A random mixed crystal of Mg$_{0.244}$Pb$_{0.756}$Se (space group Fm$\bar{3}$m) was studied in r2SCAN+rVV10, where its mean nearest neighbour distances (Pb–Se) equals 3.06 Å and its mean nearest neighbour distances (Mg–Se) equals 2.85 Å.